With DFT-r2SCAN, we obtain for a ScNi₂B₂C(112) slab [I4/mmm] (non-spin-polarized) a surface energy of 1.8 J m-2.

Calculations on the scandium osmium boride ScOs₄B₄ [I4₁/acd] with DFT-PBEsol yield an incompressibility of 298 GPa.

Calculations on Cu₂BeSiSe₄ [I4̄] with DFT-r2SCAN yield a pressure coefficient of the highest zone-center phonon frequency of 10.25 cm⁻¹ per GPa, a Grüneisen constant of the highest-wavenumber vibration at the Brillouin zone centre of 1.65, a pressure coefficient of the highest-frequency Raman mode of 10.25 cm⁻¹ per GPa, a minimum Grüneisen parameter of zone-center modes above 50 cm⁻¹ of -0.58, a bulk modulus B under hydrostatic conditions of 76 GPa and a highest zone-centre vibrational wavenumber excluding the longitudinal-optical (LO) shift of 473 cm^-1.

With the Boltzmann equation for a metal (r2SCAN, scaled by Ziman's formula, with PBEsol's spin-orbit correction), we obtain for ordered Ta₀.₅Nb₀.₅N [P6̄m2] (spin-orbit: if heavy) a r2SCAN Ziman electron-phonon resistivity at 77 K, SOC-corrected where applicable of 2.70 micro-ohm cm.

With r2SCAN+rVV10, we obtain for the zirconium cobalt tin telluride Zr₂Co₂SnTe [R3m] a κ_ph,a (300 K, r2SCAN BTE) of 16.53 W/m-K, a κ_L along b at 300 K (r2SCAN, phonon BTE) of 16.53 W/m-K, a κ_ph ∥ c (300 K, BTE, r2SCAN) of 17.32 W/m-K, a Λ_50 at 300 K (phonon BTE, r2SCAN) of 43.2 nm, a r2SCAN-BTE orientationally averaged lattice thermal conductivity at 300 K in the isotopically pure limit of 17.78 W/m-K and a four-phonon scattering fraction for heat-carrying modes at 300 K from the Boltzmann transport equation with r2SCAN of 4.1 %.

Calculations on Mg₃Te₂I₂ [P3̄m1] with r2SCAN+rVV10 yield a theoretical Kane energy parameter of the lowest vertical band-to-band transition of 0.80 eV.

As measured, SiO2 (phase not stated) has a mean surface energy of 0.2577 J/m² (powder, filler surface in air, sum of dispersion and polar components, gravimetric wetting measurement). Calculations on a SiO₂(013) slab [Immm] with DFT-r2SCAN (remark: may be polar) yield a surface energy of 1.1 J m-2.

Calculations on Zn₂GeTe₄ [I4̄] (temperature: 600, bands: hse06, carriers: electrons, doping: 19) with r2SCAN's bands fitted to HSE06's (with spin-orbit coupling) yield a HSE06+SOC band gap of the bands used of 0.70 eV.

Calculations on HgCdZn2S4 [I-42m] with an optimally tuned hybrid with spin-orbit coupling yield a theoretical band gap of 2.5 eV.

Calculations on the calcium arsenide Ca₅As₃ [P6₃/mcm] with DFT-r2SCAN yield a width of the photon-energy interval showing hyperbolic behaviour of 0.00 eV, a chroma of 9, a CIELAB L* of 64, an a* (+ red, − green) of 2, a yellowness (b*) of -9 and a solar absorptance of a flat surface of 68 %.

Calculations on the (001) surface plane of Ca-Ru-Ir compound CaRuIr [Imma] with DFT-r2SCAN yield a vacuum work function of 3.5 eV.

Calculations on the gallium rhodium oxide Ga₃Rh₅O₁₂ [R3] with DFT-HSE06 yield a theoretical minimum vertical gap between the valence and conduction bands of 3.00 eV.

Calculations on Ca2Mg2Cu6Zn9 [R-3m] with DFT-r2SCAN yield a shear modulus μ of 43 GPa and an elastic modulus of 111 GPa.

Calculations on the cesium mercury tin telluride Cs₂HgSnTe₄ [P4/nbm] with DFT-r2SCAN yield a high-frequency dielectric constant ε_∞ (r2SCAN) of 6.83.

With DD-r2SCANH with spin-orbit coupling, we obtain for the lutetium indium oxide Lu₄In₂O₉ [P3̄c1] a theoretical band gap of 5.3 eV.

With DFT-r2SCAN, we obtain for the sodium indium tin phosphide NaInSn₂P₄ [I4̄] a formation energy per atom of -0.2 eV per atom.

Calculations on a Ca₆Pb₂ON(331) slab [Fm3̄m] with DFT-r2SCAN yield a surface energy of 1.0 J m-2.

Calculations on the (001) surface of ScSb3O6 [P21] with r2SCAN+rVV10 yield a surface energy of 0.3 J m-2.

With r2SCAN+rVV10, we obtain for a Cd₅P₂I₄(021) slab [Cm] a surface energy of 0.3 J m-2.

With HSE06, on the structure from r2SCAN+rVV10, we obtain for Ag2SeO3 [P21/c] an optical dielectric constant ε_∞ calculated with HSE06 of 4.25.

Calculations on the magnesium zinc tin antimonide Mg₅ZnSn₆Sb₁₂ [I4̄] with AMSET (on HSE06's bands) yield an electron mobility (μ_e) in the PD of 782.7 cm2/V·s and a photodiode hole mobility μ_h of 520.9 cm2/V·s.

With DFT-PBEsol, we obtain for the titanium vanadium carbide TiV₂C₃ [P2₁/m] a ρ of 5.67 g/cm3, an energy relative to competing phases of 37 meV/atom and a density of states at the Fermi level of 0.41 per eV per atom.

Calculations on the cesium gallium antimonide CsGaSb₄ [Pnma] (wavelength: 670, thickness: 2000, diameter: 20, bias: 3, gap: HSE06, bands: semilocal) with AMSET (on r2SCAN's bands) yield an electron mobility (μ_e) in the PD of 458.9 cm2/V·s and a photodiode hole mobility μ_h of 61.8 cm2/V·s.

With r2SCAN+rVV10, we obtain for Nb2Fe2SnTe [P-4m2] (temperature: 300) a κ_ph ∥ c (300 K, BTE, r2SCAN) of 23.05 W/m-K.